1. VMoCu₂Al₂ (P4mm): LDA (remark: doubtful: it includes the strain energy of another functional's geometry) ΔH_mix relative to VCuAl (P4/nmm) and MoCuAl (P4/nmm) -3.817 meV per atom